Computed values

Formula & System & Functional & Remark & Result \\
\hline
Si-Si bond cleavage in SiH2(OH)-SiF3 (a cluster model of silicon) by HF in aqueous solution & plus 3 explicit H2O, etchant conc. 1 M, proceeding associatively & PBE0-D3(BJ)/SMD//B3LYP-D4 & this method missed its lab check & G(reactant complex) − G(separated reactants) at 25 °C 16.1 kJ/mol; ΔG(separated reactants → TS1) for Si-F formation with 2 H transfers at 25 °C 33.8 kJ/mol; ΔG for forming the first intermediate, an adduct, from the separate reactants at 25 °C 18.4 kJ/mol; ΔG(TS2, Si–Si cleavage) vs. separated reactants at 25 °C 42.8 kJ/mol; ΔG of the second intermediate vs. separated reactants (bond broken, new group bound to the center, 25 °C) 36.0 kJ/mol; ΔG(TS3) vs. separated reactants (Si–O formation, H transfer, 25 °C) 20.6 kJ/mol \\
reaction of H3PO4 with Zr(OH)3–OZr(OH)3 (model compound for ZrO2) that cleaves the Zr–O linkage in aqueous solution & 3 additional explicit water molecules, 1 M etchant, pathway in which the metal first binds the incoming group & r²SCAN-D4/SMD//B3LYP-D4 & this method missed its lab check; includes the metal's uptake of water; the metal may hold too few waters; forms with a further bridge, which can be much lower, were left out & G(reactant complex) − G(separated reactants) at 25 °C -86.5 kJ/mol; ΔG of TS1 for Zr-O bond formation at 25 °C with respect to the separate reactants -79.7 kJ/mol; free-energy difference at 25 °C (first intermediate, with the bond intact and a non-water entering group attached to the metal, minus separated reactants) -119.9 kJ/mol; ΔG of TS2 vs. separated reactants (Zr–O formation, 25 °C) -79.2 kJ/mol; second-intermediate free energy referenced to the free reactants (bond not yet broken, entering group other than water bonded to the metal, 25 °C) -114.2 kJ/mol; free energy at 25 °C of the third activated complex (2 hydrogen transfers) with the separated reactants taken as zero -77.2 kJ/mol \\
Si–N bond cleavage by aqueous OH⁻ in the silicon nitride cluster model Si(NH2)3-N(SiH3)2 & plus 3 explicit H2O, etchant conc. 1 M, proceeding associatively & PBE0-D3(BJ)/SMD//B3LYP-D4 & this method missed its lab check & G(reactant complex) − G(separated reactants) at 25 °C 28.5 kJ/mol; ΔG of TS1 for Si-O bond formation at 25 °C with respect to the separate reactants 64.4 kJ/mol; ΔG of the adduct intermediate with respect to the separate reactants at 25 °C 40.4 kJ/mol; ΔG‡(TS2) with respect to the separated reactants for Si–N bond scission at 25 °C 57.3 kJ/mol; relative Gibbs energy of the post-reaction complex (25 °C, separated reactants as zero) -20.3 kJ/mol \\
Ge–H bond cleavage in the germanium cluster model Ge(GeH3)(OH)2-H by HF2⁻ in aqueous solution & plus 3 explicit H2O, etchant conc. 1 M, proceeding associatively & PBE0-D3(BJ)/SMD//B3LYP-D4 & this method missed its lab check & G(reactant complex) − G(separated reactants) at 25 °C 18.6 kJ/mol; ΔG of TS1 for Ge-F bond formation at 25 °C with respect to the separate reactants 52.1 kJ/mol; ΔG of the adduct intermediate with respect to the separate reactants at 25 °C 48.2 kJ/mol; ΔG_TS2 (Ge-H breaking + H transfer, T = 25 °C, relative to the free reactants) 109.8 kJ/mol; relative Gibbs energy of the post-reaction complex (25 °C, separated reactants as zero) 2.7 kJ/mol \\
the aqueous cleavage of the Si-O bond of Si(OSiH3)(OH)2-OSiH3 (a cluster model of SiO2) by HF & 2 further explicit waters, etchant at 1 mol/L, associative path & ωB97M-V/C-PCM//B3LYP-D4 & this method missed its lab check & G(reactant complex) − G(separated reactants) at 25 °C 27.9 kJ/mol; ΔG(separated reactants → TS1) for Si-F formation with 2 H transfers at 25 °C 76.9 kJ/mol; ΔG for forming the first intermediate, an adduct, from the separate reactants at 25 °C 58.8 kJ/mol; second-intermediate free energy referenced to the free reactants (adduct, 25 °C) 44.6 kJ/mol; ΔG(TS3, Si–O cleavage) vs. separated reactants at 25 °C 45.7 kJ/mol; relative Gibbs energy of the post-reaction complex (25 °C, separated reactants as zero) 19.7 kJ/mol \\
the aqueous cleavage of the Si-O bond of Si(OH)2F-OSi(OH)3 (a cluster model of SiO2) by OH⁻ & 4 further explicit waters, etchant at 1 mol/L, associative path & ωB97M-V/C-PCM//B3LYP-D4 & this method missed its lab check & G(reactant complex) − G(separated reactants) at 25 °C -42.5 kJ/mol; ΔG_TS1 referenced to the separate reactants (Si–O bond making and H transfer, T = 25 °C) -15.3 kJ/mol; ΔG of the adduct intermediate with respect to the separate reactants at 25 °C -50.8 kJ/mol; ΔG‡(TS2) with respect to the separated reactants for Si–O bond scission at 25 °C -5.3 kJ/mol; relative Gibbs energy of the post-reaction complex (25 °C, separated reactants as zero) -32.0 kJ/mol \\
hydrolytic cleavage of the silicon–nitrogen bond of the SiBN model compound Si(NH2)3-NHBH2 by H3O⁺ in aqueous acid & plus 3 explicit H2O, etchant conc. 1 M, proceeding associatively & ωB97M-V/SMD//B3LYP-D4 & this method missed its lab check & G(reactant complex) − G(separated reactants) at 25 °C -17.8 kJ/mol; ΔG of TS1 for Si-O bond formation at 25 °C with respect to the separate reactants -1.2 kJ/mol; ΔG for forming the first intermediate, an adduct, from the separate reactants at 25 °C -27.1 kJ/mol; Gibbs free energy of TS2 (3 H transfers) relative to the separated reactants at 25 °C -0.5 kJ/mol; second-intermediate free energy referenced to the free reactants (adduct, 25 °C) -78.6 kJ/mol; Gibbs free energy of the third transition state (Si–O bond formation with 2 H transfers) relative to the separated reactants at 25 °C -15.2 kJ/mol \\
hydrolytic cleavage of the silicon–oxygen bond of the SiO2 model compound SiF3-OSi(OH)2F by H3O⁺ in aqueous acid & plus 3 explicit H2O, etchant conc. 1 M, proceeding associatively & ωB97M-V/SMD//B3LYP-D4 & this method missed its lab check; probably too high, as the hydronium must stay beside the bond & G(reactant complex) − G(separated reactants) at 25 °C 31.5 kJ/mol; ΔG_TS1 referenced to the separate reactants (Si–O bond making and H transfer, T = 25 °C) 55.2 kJ/mol; ΔG for forming the first intermediate, an adduct, from the separate reactants at 25 °C 39.2 kJ/mol; Gibbs free energy of TS2 (2 H transfers) relative to the separated reactants at 25 °C 60.3 kJ/mol; second-intermediate free energy referenced to the free reactants (adduct, 25 °C) 55.0 kJ/mol; G_rel of the 3rd intermediate (adduct, T = 25 °C, zero at isolated reactants) 63.8 kJ/mol \\
the aqueous oxidation of the Ge-H bond of Ge(GeH3)2F-H (a cluster model of germanium) by H2O2 & 3 further explicit waters, etchant at 1 mol/L, multistep oxidation & ωB97M-V/C-PCM//B3LYP-D4 & this method missed its lab check & G(reactant complex) − G(separated reactants) at 25 °C 39.5 kJ/mol; ΔG of the adduct intermediate with respect to the separate reactants at 25 °C 77.2 kJ/mol; relative Gibbs energy of the post-reaction complex (25 °C, separated reactants as zero) -352.1 kJ/mol \\
Si–O bond cleavage in Si(OSiH3)3-OH (a cluster model of SiO2) by H3PO4 together with H3O⁺ in aqueous solution & 3 additional explicit water molecules, 1 M preassociated etchant, associative pathway & PBE0-D3(BJ)/SMD//B3LYP-D4 & this method missed its lab check & G(reactant complex) − G(separated reactants) at 25 °C 17.3 kJ/mol; ΔG_TS1 referenced to the separate reactants (Si–O bond making and H transfer, T = 25 °C) 59.6 kJ/mol; ΔG of the adduct intermediate with respect to the separate reactants at 25 °C 58.1 kJ/mol; relative Gibbs energy of the post-reaction complex (25 °C, separated reactants as zero) 2.9 kJ/mol \\
aqueous cleavage of the Si-Si bond of SiF-Si across the dimer of a nine-atom cage cut from Si(100) and capped with H (a cluster model of silicon) by water & 3 additional explicit water molecules, pure water, direct pathway without an adduct & PBE0-D3(BJ)/SMD//B3LYP-D4 & this method missed its lab check & G(reactant complex) − G(separated reactants) at 25 °C 20.1 kJ/mol; ΔG(TS1) vs. separated reactants (Si-O forms, Si-Si breaks, H transfer, 25 °C) 86.4 kJ/mol; ΔG(INT) relative to isolated reactants (bond cleaved, new group on central atom, T = 25 °C) 54.7 kJ/mol; Gibbs free energy of TS2 (2 H transfers) relative to the separated reactants at 25 °C 57.9 kJ/mol; relative Gibbs energy of the post-reaction complex (25 °C, separated reactants as zero) -60.9 kJ/mol \\
Ge-H bond cleavage in Ge(GeH3)2(SiH3)-H (SiGe cluster model) by aqueous HF & reactants plus 3 explicit H2O, etchant conc. 1 M, direct non-adduct route & ωB97M-V/C-PCM//B3LYP-D4 & this method missed its lab check & G(reactant complex) − G(separated reactants) at 25 °C 44.4 kJ/mol; relative Gibbs free energy of the TS for Ge–F formation, Ge–H cleavage and H transfer at 25 °C (separated reactants = 0) 172.6 kJ/mol; relative Gibbs energy of the post-reaction complex (25 °C, separated reactants as zero) 38.8 kJ/mol \\
Cl⁻-induced In–O bond scission in the In2O3 model cluster In(OH)2(H2O)-OIn(OH)2(H2O) in water & 3 additional explicit water molecules, 1 M etchant, pathway in which the metal first binds the incoming group & ωB97M-V/C-PCM//B3LYP-D4 & this method missed its lab check; includes the metal's uptake of water; the metal may hold too few waters; forms with a further bridge, which can be much lower, were left out & G(reactant complex) − G(separated reactants) at 25 °C -41.5 kJ/mol; ΔG of TS1 for In-Cl bond formation at 25 °C with respect to the separate reactants -39.1 kJ/mol; Gibbs free energy of the intermediate (bond intact, new non-water ligand on the metal) relative to the separated reactants at 25 °C -77.1 kJ/mol; ΔG‡(TS2) with respect to the separated reactants for In–O bond scission at 25 °C -21.5 kJ/mol; relative Gibbs energy of the post-reaction complex (25 °C, separated reactants as zero) -23.9 kJ/mol \\
the aqueous cleavage of the Si-O bond of SiH2(OH)-OSiH3 (a cluster model of hydrogen silsesquioxane) by HF & 3 further explicit waters, etchant at 1 mol/L, associative path & PBE0-D3(BJ)/SMD//B3LYP-D4 & this method missed its lab check & G(reactant complex) − G(separated reactants) at 25 °C 16.3 kJ/mol; ΔG(separated reactants → TS1) for Si-F formation with 2 H transfers at 25 °C 44.1 kJ/mol; ΔG for forming the first intermediate, an adduct, from the separate reactants at 25 °C 40.5 kJ/mol; second-intermediate free energy referenced to the free reactants (adduct, 25 °C) 31.9 kJ/mol; relative Gibbs energy of the post-reaction complex (25 °C, separated reactants as zero) 16.4 kJ/mol \\
splitting of SiH(GeH3)(SiH3)-SiH3 (a cluster standing in for SiGe) at its Si-Si bond by HF in water & plus 3 explicit H2O, etchant conc. 1 M, proceeding associatively & r²SCAN-D4/SMD//B3LYP-D4 & this method missed its lab check & G(reactant complex) − G(separated reactants) at 25 °C 30.4 kJ/mol; ΔG of the adduct intermediate with respect to the separate reactants at 25 °C 81.0 kJ/mol; ΔG‡ measured from the separated reactants at 25 °C (TS2: Si–Si scission and H transfer) 122.2 kJ/mol; relative Gibbs energy of the post-reaction complex (25 °C, separated reactants as zero) -19.6 kJ/mol \\
SiH2(GeH3)-GeH3 + OH⁻ + N(CH3)4⁺ reaction (aqueous, Si-Ge cleavage, SiGe cluster model) & 3 additional explicit water molecules, 1 M preassociated etchant, associative pathway & ωB97M-V/C-PCM//B3LYP-D4 & this method missed its lab check & G(reactant complex) − G(separated reactants) at 25 °C 37.7 kJ/mol; ΔG for forming the first intermediate, an adduct, from the separate reactants at 25 °C 6.5 kJ/mol; ΔG of the second intermediate vs. separated reactants (bond broken, new group bound to the center, 25 °C) -1.2 kJ/mol; Gibbs free energy change at 25 °C from the isolated reactants to the third transition state (transfer of hydrogen) 9.3 kJ/mol; relative Gibbs energy of the post-reaction complex (25 °C, separated reactants as zero) -63.4 kJ/mol \\
wet-etch step in which aqueous OH⁻ breaks the Si-C bond of the SiCN cluster model Si(NH2)3-CH2SiH3 & plus 3 explicit H2O, etchant conc. 1 M, proceeding associatively & PBE0-D3(BJ)/SMD//B3LYP-D4 & this method missed its lab check & G(reactant complex) − G(separated reactants) at 25 °C 23.8 kJ/mol; ΔG of TS1 for Si-O bond formation at 25 °C with respect to the separate reactants 70.5 kJ/mol; ΔG of the adduct intermediate with respect to the separate reactants at 25 °C 49.3 kJ/mol; Gibbs free energy change ΔG on going from the separated reactants to the second TS (Si–C scission and hydrogen transfer) at 25 °C 103.9 kJ/mol; relative Gibbs energy of the post-reaction complex (25 °C, separated reactants as zero) -71.6 kJ/mol \\
H3PO4-induced splitting of the Si–N bond in a water-solvated silicon nitride cluster (Si(NHSiH3)2F-NHSiH3) & plus 3 explicit H2O, etchant conc. 1 M, proceeding associatively & ωB97M-V/C-PCM//B3LYP-D4 & this method missed its lab check & G(reactant complex) − G(separated reactants) at 25 °C 33.3 kJ/mol; ΔG of TS1 for Si-O bond formation at 25 °C with respect to the separate reactants 42.8 kJ/mol; ΔG for forming the first intermediate, an adduct, from the separate reactants at 25 °C 37.7 kJ/mol; ΔG of TS2 vs. separated reactants (H transfer, 25 °C) 47.1 kJ/mol; second-intermediate free energy referenced to the free reactants (adduct, 25 °C) 9.9 kJ/mol; G_rel of the 3rd intermediate (adduct, T = 25 °C, zero at isolated reactants) 6.8 kJ/mol \\
aqueous cleavage of the Si-Si bond of SiH3-SiH3 (a cluster model of silicon) by HF2⁻ with NH4⁺ & 3 additional explicit water molecules, 1 M preassociated etchant, associative pathway & PBE0-D3(BJ)/SMD//B3LYP-D4 & this method missed its lab check & G(reactant complex) − G(separated reactants) at 25 °C 26.0 kJ/mol; ΔG of TS1 for Si-F bond formation at 25 °C with respect to the separate reactants 79.5 kJ/mol; ΔG of the adduct intermediate with respect to the separate reactants at 25 °C 64.6 kJ/mol; ΔG‡ measured from the separated reactants at 25 °C (TS2: Si–Si scission and H transfer) 104.6 kJ/mol; relative Gibbs energy of the post-reaction complex (25 °C, separated reactants as zero) -52.1 kJ/mol \\
aqueous oxidation of the Si-Ge bond of SiH2(GeH3)-GeH3 (a cluster model of SiGe) by peracetic acid with HF & 3 additional explicit water molecules, 1 M preassociated etchant, single-step oxidation & ωB97M-V/C-PCM//B3LYP-D4 & this method missed its lab check & G(reactant complex) − G(separated reactants) at 25 °C 34.7 kJ/mol; Gibbs energy of the transition state relative to the separated reactants (Si-O forms, Ge-O forms, Si-Ge breaks, O-O breaks and 2 H transfers, 25 °C) 129.3 kJ/mol; relative Gibbs energy of the post-reaction complex (25 °C, separated reactants as zero) -396.6 kJ/mol \\
aqueous cleavage of the Si-N bond of Si(NH2)-NH at a corner of the cage Si4(NH)6, whose other corners bear H (a cluster model of silicon nitride) by acid hydrolysis with H3O⁺ & plus 3 explicit H2O, etchant conc. 1 M, proceeding associatively & LC-ωPBE-D3(BJ)/SMD//B3LYP-D4 & this method missed its lab check & G(reactant complex) − G(separated reactants) at 25 °C -26.5 kJ/mol; ΔG of TS1 for Si-O bond formation at 25 °C with respect to the separate reactants -7.2 kJ/mol; ΔG of the adduct intermediate with respect to the separate reactants at 25 °C -21.4 kJ/mol; ΔG‡(TS2) with respect to the separated reactants for Si–N bond scission at 25 °C -14.1 kJ/mol; relative Gibbs energy of the post-reaction complex (25 °C, separated reactants as zero) -149.3 kJ/mol \\
aqueous cleavage of the Si-O bond of Si(OH)-O at a corner of the prism Si6O9, on the edge between its two triangles, whose other corners bear H (a cluster model of SiO2) by acid hydrolysis with H3O⁺ & plus 3 explicit H2O, etchant conc. 1 M, proceeding associatively & r²SCAN-D4/SMD//B3LYP-D4 & this method missed its lab check; probably too high, as the hydronium must stay beside the bond & G(reactant complex) − G(separated reactants) at 25 °C 30.7 kJ/mol; ΔG of TS1 for Si-O bond formation at 25 °C with respect to the separate reactants 77.3 kJ/mol; ΔG for forming the first intermediate, an adduct, from the separate reactants at 25 °C 74.0 kJ/mol; ΔG of TS2 vs. separated reactants (H transfer, 25 °C) 94.9 kJ/mol; second-intermediate free energy referenced to the free reactants (adduct, 25 °C) 97.6 kJ/mol; relative Gibbs energy of the post-reaction complex (25 °C, separated reactants as zero) 36.0 kJ/mol \\
aqueous cleavage of the Si-O bond of Si(OH)3-OSO2OH (a cluster model of SiO2 in sulfuric acid) by OH⁻ & plus 3 explicit H2O, etchant conc. 1 M, proceeding associatively & r²SCAN-D4/SMD//B3LYP-D4 & this method missed its lab check & G(reactant complex) − G(separated reactants) at 25 °C -137.6 kJ/mol; ΔG of TS1 for Si-O bond formation at 25 °C with respect to the separate reactants -97.1 kJ/mol; ΔG of the adduct intermediate with respect to the separate reactants at 25 °C -109.2 kJ/mol; free energy of the second transition state (Si–O bond breaking and 2 hydrogen transfers) with respect to the isolated reactants at 25 °C -105.9 kJ/mol; relative Gibbs energy of the post-reaction complex (25 °C, separated reactants as zero) -148.0 kJ/mol \\
H2SO4-mediated Si–O bond hydrolysis in SiF3–OSi(OH)3 (SiO2 cluster model) in water & 3 additional explicit water molecules, 1 M preassociated etchant, associative pathway & PBE0-D3(BJ)/SMD//B3LYP-D4 & this method missed its lab check & G(reactant complex) − G(separated reactants) at 25 °C 11.2 kJ/mol; ΔG for forming the first intermediate, an adduct, from the separate reactants at 25 °C 25.0 kJ/mol; Gibbs free energy of TS2 (2 H transfers) relative to the separated reactants at 25 °C 51.4 kJ/mol; second-intermediate free energy referenced to the free reactants (adduct, 25 °C) 30.1 kJ/mol; Gibbs free energy change at 25 °C from the isolated reactants to the third transition state (transfer of hydrogen) 41.2 kJ/mol; G_rel of the 3rd intermediate (adduct, T = 25 °C, zero at isolated reactants) 35.6 kJ/mol \\